| compound | symmetry | system | theory | remark | result | experiment |
|---|---|---|---|---|---|---|
| In3AlAs4 | P-43m | - | r2SCAN+rVV10 | - | volume 26.6 Å³ per atom | - |
| Bi2S3 | No. 62 | interstitial O atom (O_i) | the study of a defect (r2SCAN+rVV10, against HSE06's band edges) | - | defect's formation energy in mid-gap, under the growth that favours it 1.24 eV; interstitial's formation energy in mid-gap, from its element -0.73 eV | - |
| Ho6Ni2Ga (011) | No. 71 | no spin | r2SCAN meta-GGA | - | surface energy 1.22 J/m² | - |
| NaZnAs | No. 129 | - | HSE06 hybrid DFT | - | calculated band gap 1.24 eV | - |
| PmMg2Ir (001) | No. 63 | - | RPA, on RPBE's structures | - | adsorption energy of CO in the RPA -1.22 eV | - |
| La6SbI8 | R-3 | - | r2SCAN+rVV10 | - | volume 38.7 Å³ per atom | - |
| CaZrGeO5 | P-1 | - | r2SCAN+rVV10 | - | net magnetic moment 0.00 μB per atom | - |
| Rb2Te5 | C2/m | - | HSE06 hybrid DFT | - | calculated least direct gap 1.09 eV; calculated band gap with spin-orbit coupling 0.75 eV | - |
| Ni13Ga3Ge6 | No. 152 | - | r2SCAN meta-GGA | - | shear modulus 69 GPa; Young's modulus 184 GPa | - |
| orthorhombic perovskite LaScO3 (100) | - | - | r2SCAN meta-GGA | - | semilocal electron affinity 1.68 eV; semilocal ionisation energy 6.20 eV | - |
| mu-Nb6Co7 | - | - | DFT (PBEsol) | - | shear modulus 106 GPa; Young's modulus 277 GPa | - |
| Li2Ga2GeS6 | Fdd2 | (111) surface | r2SCAN meta-GGA | - | surface energy 0.38 J/m² | - |
| HoAgTe2 | No. 113 | - | r2SCAN+rVV10 | - | shear modulus 24 GPa; Young's modulus 62 GPa | - |
| Sr2VO(PO4)2 | No. 9 | - | r2SCAN meta-GGA | - | bulk modulus 106 GPa | - |
| Ca2MnZrO6 | No. 14 | ion: Cu, by: interstitial, directions: 1 | a search for hops corrected in HSE06 (with a learned potential, which alone relaxed some or all structures) | - | migration barrier for interstitial Cu along the easiest path, by HSE06 0.83 eV | - |
| Ni2TiSn | No. 225 | - | r2SCAN, harmonic | - | lowest optical phonon at Γ (negative if imaginary) by r2SCAN 114 cm⁻¹; highest phonon at Γ without the LO shift by r2SCAN 221 cm⁻¹; lowest phonon among the waves that double the cell (negative if imaginary) by r2SCAN -20 cm⁻¹; most imaginary phonon (negative, or 0 if there is none) by r2SCAN -20 cm⁻¹; top of the phonon spectrum by r2SCAN 251 cm⁻¹ | - |
| GaGeO3 | No. 162 | Zn incorporated on the Ga sublattice (Zn_Ga) | the study of a defect (r2SCAN, along one configuration coordinate) | - | width of the defect's emission band at half its height, at 300 K 0.52 eV; defect's Huang-Rhys factor 7.6 | - |
| o-P2O5 | - | - | r2SCAN meta-GGA | - | shear modulus 25 GPa; Young's modulus 64 GPa | P2O5 (amorphous): shear modulus = 12.1 GPa, Young's modulus = 31.3 GPa (293 K) |
| Ni2B (211) | No. 140 | no spin | RPBE | - | surface energy 1.90 J/m² | - |
| Pr2Co2Al (112) | No. 71 | - | r2SCAN meta-GGA | - | work function 3.18 eV | - |
| SmMoO4Br (001) | No. 12 | - | r2SCAN+rVV10 | 4f levels left out | semilocal electron affinity 5.20 eV; semilocal ionisation energy 7.24 eV | - |
| SrZn2Sb2 (0001) | No. 164 | - | r2SCAN meta-GGA | - | ionization potential 4.67 eV | - |
| Ta11OsSi24 | No. 5 | - | r2SCAN meta-GGA | - | volume 14.2 Å³ per atom | - |
| orthorhombic CaMoO3 | - | - | r2SCAN+U | - | free energy of adsorbed OH -0.59 eV; overpotential of oxygen evolution 1.42 V; free energy of the step from OH to O 0.59 eV | - |